Calculated properties

With r²SCAN+rVV10, we obtain for the reaction O-Zr(C5H5)(NMe2)2* + H2O → O-Zr(C5H5)(NMe2)(OH)* + HNMe2 (co-reactant's ligand exchange; following O-H* + ZrCp(NMe2)3 → O-Zr(C5H5)(NMe2)2* + HNMe2; the grafted Zr is bonded to two O of the surface) on hydroxylated monoclinic HfO2(-111), with 2.3 terminal OH and 2.3 bridging OH per nm² (1.31 nm² cell) a Zr-O internuclear distance across the new bond in the optimized product structure of 2.13 Å.